NbI2Br2(010) (space group Immm) was studied in r2SCAN+rVV10, where its surface energy per unit area equals 0.2 J m⁻².
Cs2NaAsBr6(110) (space group Fm-3m) was studied in r2SCAN+rVV10, where its surface energy per unit area equals 0.2 J m⁻².
The (130) surface of Hf2ZrGaN (space group Cmcm) was studied in DFT (r2SCAN), where its surface energy per unit area equals 1.9 J m⁻².
Within r2SCAN+rVV10, the (01-12) surface of Li3Ir2In3 (space group R3m) is found to have a surface energy per unit area of 1.1 J m⁻².
Within DFT (r2SCAN), the (11-1) surface of Sr2YNbO6 (space group P21/c) is found to have a surface energy per unit area of 1.2 J m⁻².
Within DFT (r2SCAN), the (201) facet of YBe2B4O8(BO3) (space group Pna2_1) is found to have a surface energy per unit area of 1.1 J m⁻².
Within DFT (r2SCAN), Y3Au4Ga7(123) (space group Immm) is found to have a surface energy per unit area of 0.9 J m⁻².
Within DFT (r2SCAN), CaAl2SiN4(103) (space group I-42m) is found to have a surface energy per unit area of 2.1 J m⁻².
Tl3BSe2S(10-2) (space group P2_1/m) was studied in r2SCAN+rVV10, where its surface energy per unit area equals 0.3 J m⁻².
Within DFT (r2SCAN), Zr5In4Al(121) (space group P4/m) is found to have a surface energy per unit area of 1.4 J m⁻².
The (10-10) surface of Li4OsH6 (space group R-3c) was studied in DFT (r2SCAN), where its surface energy per unit area equals 0.7 J m⁻².
Within DFT (r2SCAN), Ta6C3N(11-23) (space group R3) is found to have a surface energy per unit area of 2.7 J m⁻².
Within DFT (r2SCAN), the (11-20) surface of V3Mn3Si2 (space group R32) is found to have a surface energy per unit area of 2.2 J m⁻².
Within r2SCAN+rVV10, the (001) surface of La2O2Te (space group I4/mmm) (remark: may be polar) is found to have a surface energy per unit area of 1.8 J m⁻².
Within r2SCAN+rVV10, CaLaGa3S7(001) (space group P2_1) is found to have a surface energy per unit area of 0.7 J m⁻².
Within DFT (r2SCAN), Ca2Pt8Si(131) (space group Amm2) is found to have a surface energy per unit area of 1.6 J m⁻².
kesterite copper zinc germanium sulfide(213) (space group I-4) was studied in DFT (r2SCAN) (remark: may be polar), where its surface energy per unit area equals 0.6 J m⁻².
beta-diniobium carbide(2-1-12) (space group P-31m) was studied in DFT (r2SCAN), where its surface energy per unit area equals 3.0 J m⁻².
The (10-11) surface of CsAlF4 (space group P-62m) was studied in r2SCAN+rVV10, where its surface energy per unit area equals 0.5 J m⁻².
Nb2VC3(010) (space group C2/m) was studied in DFT (r2SCAN), where its surface energy per unit area equals 1.5 J m⁻².
Within DFT (r2SCAN), the (001) facet of Li2Ti3O7 (lithium trititanate) (space group P2_1/m) is found to have a surface energy per unit area of 0.7 J m⁻².
NbIBr3(110) (space group Immm) was studied in r2SCAN+rVV10, where its surface energy per unit area equals 0.3 J m⁻².
Within DFT (r2SCAN), Pr12MgNi6(100) (space group Im-3) (without spin polarization) is found to have a surface energy per unit area of 1.0 J m⁻².
Within DFT (r2SCAN), BaAuSn3(100) (space group I4mm) is found to have a surface energy per unit area of 0.5 J m⁻².